* amorphous SiO2 with 4.1 F per nm², ligand transfer F* + SOCl2 → Cl* + SOFCl, which hands Cl to a top Si atom (originally bonded to 3 O and 1 F), 1.45 nm² cell: r2SCAN+rVV10 (remark: this method missed its lab check on barriers; one patch of a glass that a learned potential made; the surface is metastable, as it has a lower form) activation barrier relative to the adsorbed state 2.30 eV, transition state energy with respect to the separated reactants 1.82 eV, activation energy of the reverse reaction, measured from the adsorbed products 1.72 eV, overall energy barrier, desorption included (largest energy rise from any state to any later state) 2.30 eV